| Crystal | Space group | Case | Functional | Remark | Energy of formation [eV] |
|---|---|---|---|---|---|
| GaAl5Sb6 | P3m1 | neutral Al interstitial, 48-atom cell, from the pure elements | DFT (LDA) | doubtful | 1.4 |
| In7P2As5 | #160 | neutral Vac_As defect (site 2 of 5), 42-site supercell, all Δμ = 0 relative to the elemental phases | DFT (PBEsol) | - | 2.4 |
| tetragonal lead(II) titanate | - | neutral Li_i defect, 30-site supercell, all Δμ = 0 relative to the elemental phases | PET-OMat-S (machine-learned potential) | doubtful: it relaxed to a cell whose proportions differ from the given one's by over 8% | -0.5 |
| ZrNbN2 | P-6m2 | neutral Nb vacancy, 36-atom cell, from the pure elements | DFT (r2SCAN) | - | 3.4 |
| InAlN2 | P3m1 | neutral N vacancy (next to 3 Al and 1 In), 36-atom cell, from the pure elements | WC | doubtful: it includes the strain energy of another functional's geometry | 4.3 |
| Ba2Pd7Hg3O14 | #12 | neutral B_i defect, 26-site supercell, all Δμ = 0 relative to the elemental phases | PW91 | doubtful: it includes the strain energy of another functional's geometry | -1.8 |
| NbTiS4 | #187 | neutral Vac_Ti defect, 24-site supercell, all Δμ = 0 relative to the elemental phases | PBE+D3(BJ) | - | 5.8 |
| ordered Ga0.5Al0.5As | #156 | neutral Ga_As defect (site 6 of 8), 48-site supercell, all Δμ = 0 relative to the elemental phases | MACE-MPA-0 (machine-learned potential) | - | 1.5 |
| BaMnO3 | Pm-3m | neutral Ba vacancy, 40-atom cell, from the pure elements | DFT (r2SCAN) | doubtful: it includes the strain energy of another functional's geometry | 9.6 |
| InGaSeTe | - | neutral Vac_In defect in a sheet, 36-site supercell, all Δμ = 0 relative to the elemental phases | DFT (PBEsol) | - | 2.0 |
| ScCu3In2O6 | #12 | neutral H_i defect, 36-site supercell, all Δμ = 0 relative to the elemental phases | DFT (r2SCAN) | doubtful: it includes the strain energy of another functional's geometry | 0.8 |
| Mg6AuAg | P4/mmm | neutral Au vacancy, 32-atom cell, from the pure elements | DFT (LDA) | doubtful: it includes the strain energy of another functional's geometry | 2.1 |
| BaCd2Sb2 | P-3m1 | neutral Cd interstitial, 30-atom cell, from the pure elements | SevenNet-l3i5 (machine-learned potential) | - | 0.6 |
| zircon-type lutetium(III) phosphate | #141 | neutral O_i defect, 36-site supercell, all Δμ = 0 relative to the elemental phases | MACE-MPA-0 (machine-learned potential) | - | 2.5 |
| rhombohedral BiFeO3 | R3c | neutral Fe vacancy, 40-atom cell, from the pure elements | r²SCAN+rVV10 | doubtful: it includes the strain energy of another functional's geometry | 4.8 |
| stishovite (silicon(IV) oxide) | - | neutral O_i defect, -3.6% biaxial (001) strain, 24-atom supercell, Si-rich conditions | DFT (r2SCAN) | doubtful: it includes the strain energy of another functional's geometry | 10.3 |
| LiCuZr4S8 | #119 | neutral Vac_S defect (next to 1 Cu and 3 Zr), 28-site supercell, all Δμ = 0 relative to the elemental phases | RPBE | doubtful: it includes the strain energy of another functional's geometry | 4.0 |
| HgMnO3 | #221 | neutral Hg_Mn defect, 40-site supercell, all Δμ = 0 relative to the elemental phases | DFT (PBE) | doubtful | 8.0 |
| ordered W0.25Mo0.75S2 | #25 | neutral Vac_Mo defect (site 3 of 3), 24-site supercell, all Δμ = 0 relative to the elemental phases | PET-OMat-S+D3(BJ) (machine-learned potential) | - | 6.7 |
| SnSSe | P3m1 | neutral S vacancy (site 2 of 2), 24-atom cell, from the pure elements | PBE+D3(BJ) | - | 1.8 |
| titanium(III) nitride | - | neutral Vac_Ti defect, Ti-rich limit, 32-atom supercell | PET-OMat-S (machine-learned potential) | - | 3.4 |
| InAl2BP4 | P3m1 | neutral Al vacancy (site 1 of 2), 32-atom cell, from the pure elements | PET-OMat-S+D3(BJ) (machine-learned potential) | - | 3.7 |
| CaMgSi | Pnma | neutral Mg-on-Ca antisite, 24-atom cell, from the pure elements | SevenNet-l3i5 (machine-learned potential) | - | 1.1 |
| ordered Sn0.125Ge0.625Si0.25 | #156 | neutral Vac_Sn defect, 32-site supercell, all Δμ = 0 relative to the elemental phases | PBE+D3(BJ) | doubtful: it includes the strain energy of another functional's geometry | 1.2 |